First-principles data

[r2SCAN+rVV10] Si(100)-(2×1):H,OH (one of each per dimer, OH at the same end of every dimer in a row), gain peak (mostly the antisymmetric C-H stretch of CH3 bonded to N) in the infrared difference spectrum (after less before, reacting groups only, field normal to the surface, 20 cm-1 line width) of the step O-H* + Hf(NEtMe)4 → O-Hf(NEtMe)3* + HNEtMe, simulation cell of 1.2 nm² (remark: the product may have lower forms): band position (harmonic approximation) = 2996 1/cm